DFT results

Within MACE-MPA-0 (machine-learned potential), hexagonal ZrO is found to have an elastic constant C11 of 98.11 GPa, an elastic constant C12 of 185.6 GPa, an elastic constant C13 of 81.94 GPa, an elastic constant C33 of 359.1 GPa and an elastic constant C44 of 66.31 GPa. Within HSE12s, CoAl8 [I4/mmm] (remark: doubtful: the cell is unstable against strain in DFT) is found to have an elastic constant C11 of 69.00 GPa, an elastic constant C12 of 155.5 GPa, an elastic constant C13 of 80.73 GPa, an elastic constant C33 of 163.7 GPa and an elastic constant C44 of 16.51 GPa. ErLa2O4Cl [#123] was studied in SevenNet-l3i5 (machine-learned potential) (remark: not the ground state), where its elastic constant C11 equals 142.7 GPa, its elastic constant C12 equals 53.78 GPa, its elastic constant C13 equals 16.57 GPa, its elastic constant C33 equals 65.69 GPa and its elastic constant C44 equals -7.09 GPa. Within r2SCAN meta-GGA, CdZrN2 [I41/amd] (remark: doubtful: two programs disagree under PBEsol) is found to have an elastic constant C11 of 331.3 GPa, a ν (Hill average) of 0.290 and a longitudinal sound speed in the polycrystalline material of 6.387 km/s. Within MACE-MPA-0 (machine-learned potential), CsAgBr2Cl [#139] is found to have an elastic constant C11 of 29.96 GPa, an elastic constant C12 of 18.45 GPa, an elastic constant C13 of 4.12 GPa, an elastic constant C33 of 25.87 GPa and an elastic constant C44 of 5.47 GPa. SnPo [#216] was studied in PET-MAD-S 1.6 (machine-learned potential), where its elastic constant C11 equals 28.74 GPa, its elastic constant C12 equals 24.85 GPa and its elastic constant C44 equals -0.08 GPa. Within r2SCAN meta-GGA, WRu [#221] (remark: doubtful: the cell is unstable against strain in DFT) is found to have an elastic constant C11 of 199.4 GPa, an elastic constant C12 of 348.1 GPa and an elastic constant C44 of 115.7 GPa. Ti2C [#164] was studied in PET-MAD-S 1.6 (machine-learned potential), where its elastic constant C11 equals 315.3 GPa, its elastic constant C12 equals 88.86 GPa, its elastic constant C13 equals 50.32 GPa, its elastic constant C33 equals 284.2 GPa and its elastic constant C44 equals -23.82 GPa. Zn3PbTe4 [#215] was studied in MACE-MPA-0 (machine-learned potential), where its elastic constant C11 equals 35.10 GPa, its elastic constant C12 equals 25.90 GPa and its elastic constant C44 equals -31.84 GPa. LaPb [#221] was studied in BEEF-vdW (remark: doubtful: the cell is unstable against strain in DFT), where its elastic constant C11 equals 1.70 GPa, its elastic constant C12 equals 65.30 GPa and its elastic constant C44 equals -9.90 GPa. Within PET-MAD-S 1.6 (machine-learned potential), RbIF [#139] (lattice parameters set to CsIF values) is found to have an elastic constant C11 of 16.39 GPa, an elastic constant C12 of -0.91 GPa, an elastic constant C13 of 7.41 GPa, an elastic constant C33 of 49.39 GPa and an elastic constant C44 of 0.15 GPa. Within DFT-LDA, Ti3Ru [#223] (remark: doubtful: the cell is unstable against strain in DFT) is found to have an elastic constant C11 of 155.5 GPa, an elastic constant C12 of 188.9 GPa and an elastic constant C44 of -318.7 GPa.